| compound | space group | theory | remark | net magnetization [μ_B/atom] |
|---|---|---|---|---|
| monoclinic Si9O4N6 | P21, #4 | r²SCAN | - | 0.00 |
| monoclinic Cs2PbC14Bi6 | Pm, #6 | r2SCAN+rVV10 | - | 0.00 |
| monoclinic Pb2Te3 | C2/c, #15 | r2SCAN+rVV10 | - | 0.00 |
| CuCd2(BF4)2F6 | P-1 | HSEsol | the magnetic order is undecided | 0.00 |